{"compound": "Mo(CH2CHCH2)4 adsorbed on Mo(110) precovered with 2.9 CH2CHCH2 per nm²", "system": "1.75 nm² cell", "method": "rev-vdW-DF2", "remark": "the layer rearranges into a higher form than its reference, and a lower one may exist; the search may have missed a lower arrangement of the layer", "shortest C–Mo bond length between adsorbate and surface [Å]": 2.26, "shortest H–Mo bond length between adsorbate and surface [Å]": 2.14, "d_max(Mo-C) within the adsorbate [Å]": 2.53, "longest intra-adsorbate C-C bond length [Å]": 1.52}